DFT results

Compound  Symmetry  Case  Functional  E_vac − E_F [eV]
Co-Fe compound CoFe  P2/c  (001) surface plane, 3.4-Å-thick slab  r²SCAN  4.2
Co-Ni-Cu-Al compound CoNiCu₂Al₆  P3m1  (11-20) surface plane, 6.1-Å-thick slab  LDA  4.7